NbW2S5Te, neutral W monovacancy (next to 4 S and 2 Te) in a sheet, simulation box of 27 atoms | r²SCAN | average DOS within approximately ±0.4 eV of the Fermi level 0.395 states/eV per atom
cubic Ti4As3 in I-43d | LDA | average DOS within approximately ±0.4 eV of the Fermi level 0.828 states/eV per atom
monoclinic CaNbSi2O7 in C2, neutral O monovacancy (site 1 of 4), simulation box of 33 atoms | r²SCAN | average DOS within approximately ±0.4 eV of the Fermi level 0.551 states/eV per atom
orthorhombic TaNb2MoSe8 in Pmm2, neutral Se monovacancy (site 3 of 4), simulation box of 24 atoms | rev-vdW-DF2 | average DOS within approximately ±0.4 eV of the Fermi level 0.501 states/eV per atom
monoclinic Ge2Si3C2 in Cm, neutral C monovacancy (site 2 of 4), simulation box of 42 atoms | r2SCAN+SOC | average DOS within approximately ±0.4 eV of the Fermi level 0.135 states/eV per atom
Pd2Cu3Ga8 in Cmmm | HSE | average DOS within approximately ±0.4 eV of the Fermi level 0.251 states/eV per atom
Sr3Pt4Zn4 in Immm | r2SCAN+SOC (remark: doubtful) | average DOS within approximately ±0.4 eV of the Fermi level 0.342 states/eV per atom
cubic Mn2CoIn in F-43m | GGA-PBEsol (remark: doubtful) | average DOS within approximately ±0.4 eV of the Fermi level 0.735 states/eV per atom | spin polarization ratio near the Fermi energy 19.18 % | largest single-site spin moment (m_max) 3.101 μB